Within r2SCAN, TlCrO4F in No. 12 is found to have a NN Cr–O separation of 1.62 Å and a NN Tl–F separation of 2.19 Å. Within r2SCAN+rVV10, C9H12F9OP in No. 161 is found to have a NN C–H separation of 1.09 Å, a NN C–F separation of 1.35 Å and a NN P–O separation of 1.49 Å. Ag2AuF in No. 160 was studied in r2SCAN, where its NN Ag–F separation equals 2.45 Å and its NN Ag–Au separation equals 2.86 Å. Within r2SCAN, CeAgGe in P63mc is found to have a NN Ag–Ge separation of 2.66 Å and a NN Ce–Ge separation of 3.10 Å. Within r2SCAN+rVV10, NaBi2US6 in R3 is found to have a NN U–S separation of 2.62 Å, a NN Na–S separation of 2.76 Å and a NN Bi–S separation of 2.79 Å. BaAl4 in No. 139 was studied in r2SCAN, where its nearest-neighbour Al–Al distance equals 2.70 Å and its NN Ba–Al separation equals 3.50 Å. Within r2SCAN+rVV10, C16H13IOSe in No. 2 is found to have a NN C–H separation of 1.08 Å, a nearest-neighbour C–C distance of 1.34 Å, a NN C–O separation of 1.37 Å, a NN C–Se separation of 1.92 Å and a NN C–I separation of 2.08 Å. Within r2SCAN+U, Tl2UCl6 in P21/c is found to have a NN U–Cl separation of 2.63 Å and a NN Tl–Cl separation of 3.22 Å.